Compound & Symmetry & Method & Result \\
\hline
BaIn2O4 & I41/amd & DFT (PBEsol) & GH 24.14 GPa; modulus of elasticity (Hill average) 67.79 GPa; ν (Hill average) 0.404; longitudinal wave velocity of the polycrystalline aggregate 4.833 km s⁻¹; shear sound speed (polycrystalline) 1.941 km s⁻¹ \\
CaAuP & P6₃/mmc & DFT (PBEsol) & GH 38.22 GPa; modulus of elasticity (Hill average) 98.50 GPa; C11 172.9 GPa; C12 82.93 GPa; C13 40.81 GPa; C33 86.65 GPa \\
Cd₅OS₄ & I4̄m2 & SevenNet-l3i5 (machine-learned potential) & GH 15.13 GPa; modulus of elasticity (Hill average) 41.78 GPa; C11 85.41 GPa; C12 38.71 GPa; C13 52.40 GPa; C33 69.07 GPa \\
BaCdCO₃F₂ & P6₃/m & SevenNet-0 (machine-learned potential) & GH 19.96 GPa; modulus of elasticity (Hill average) 52.50 GPa; C11 95.44 GPa; C12 53.12 GPa; C13 23.41 GPa; C33 59.54 GPa \\
InAl₄As₄Sb & R3m & PET-OMat-S (machine-learned potential) & GH 32.65 GPa; modulus of elasticity (Hill average) 82.40 GPa; C11 105.4 GPa; C12 35.03 GPa; C13 29.56 GPa; C33 120.0 GPa \\
ZrPdSi & P6̄m2 & PET-OMAD-S (machine-learned potential) & GH 67.96 GPa; modulus of elasticity (Hill average) 177.1 GPa; C11 279.1 GPa; C12 134.7 GPa; C13 110.2 GPa; C33 156.7 GPa \\
Bi₂Te₂SeS & P1̄ & r2SCAN meta-GGA & GH 10.34 GPa; modulus of elasticity (Hill average) 27.27 GPa; ν (Hill average) 0.318; longitudinal wave velocity of the polycrystalline aggregate 2.395 km s⁻¹; shear sound speed (polycrystalline) 1.237 km s⁻¹ \\
W2Mo4C5Si & P3m1 & PET-OMat-S (machine-learned potential) & GH 193.8 GPa; modulus of elasticity (Hill average) 482.5 GPa; C11 538.9 GPa; C12 191.6 GPa; C13 180.6 GPa; C33 666.4 GPa \\
MgPdF6 & Fm-3m & DFT (PBEsol) & GH 34.47 GPa; modulus of elasticity (Hill average) 90.33 GPa; C11 185.4 GPa; C12 26.39 GPa; C44 18.15 GPa \\
SnSi₄C₅ & I4̄m2 & DFT (PBEsol) & GH 154.9 GPa; modulus of elasticity (Hill average) 369.8 GPa; C11 447.0 GPa; C12 29.44 GPa; C13 129.9 GPa \\
RhZnCu₄ & F4̄3m & PET-MAD-S 1.6 (machine-learned potential) & GH 48.62 GPa; modulus of elasticity (Hill average) 130.9 GPa; C11 189.1 GPa; C12 118.9 GPa; C44 60.49 GPa; ν (Hill average) 0.347 \\
HfTaNb & P3m1 & PET-OMat-S (machine-learned potential) & GH 41.11 GPa; modulus of elasticity (Hill average) 112.3 GPa; C11 199.1 GPa; C12 132.7 GPa; C13 98.47 GPa; C33 204.6 GPa \\